Calculated properties

Al<sub>5</sub>NiPdSr (Imm2, no. 44) | HSE06 hybrid DFT | formation energy from the elements -0.62 eV/atom
Ca2Ni4AgBi3 (P-4m2) | PET-OMat-S (machine-learned potential) (remark: without LO-TO splitting) | ω<sub>max</sub>(Γ) 205 cm-1
AlRh<sub>2</sub>W (P4/mmm, no. 123), under biaxial strain of +2% in the (100) plane | HSE06 hybrid DFT | calculated electronic band gap 0.00 eV
cubic B<sub>12</sub>Sc, at p = 6 GPa | WC | DOS within ~0.4 eV of E<sub>F</sub> 0.078 states/eV per atom
AgO<sub>4</sub>SbZn (I-4, no. 82), using the AgZnAsO<sub>4</sub> cell parameters | HSE06 hybrid DFT | average nearest-neighbor distance 1.943 Å | average of the 4 shortest interatomic distances from the Sb site 1.871 Å
L12 YPd3 (Pm-3m) | DFT (PBEsol) | DOS within ~0.2 eV of E<sub>F</sub> 0.547 states/eV per atom | ⟨v<sub>F</sub>⟩ 4.194 10⁵ m/s
ScVTa2O8 (P2), +1.5% biaxial strain in the (001) plane | HSE06 hybrid DFT | net magnetic moment μ 0.17 Bohr magnetons per atom
LuN<sub>2</sub>OTa (P4mm, no. 99), at p = 10 GPa | HLE17 | calculated smallest direct gap 1.529 eV
Au6In (R-3), at 5 GPa | r2SCAN meta-GGA | V/N 17.6 Å^3/atom
Ag<sub>2</sub>Si<sub>2</sub>Zn (C2/m, no. 12) | HISS (remark: without LO-TO splitting) | ω<sub>max</sub>(Γ) 458 cm-1
BaSrIn2Sb2 (P-3m1) | PET-MAD-S 1.6 (machine-learned potential) | formation energy from the elements -0.80 eV/atom
LiSc2BiO6 (R3), -2.25% biaxial strain in the (0001) plane | PET-OMAD-S (machine-learned potential) | ΔE vs. the undeformed cell 9.492 meV/atom | average in-plane stress (σ<sub>xx</sub> + σ<sub>yy</sub>)/2 (tensile > 0) -5.875 GPa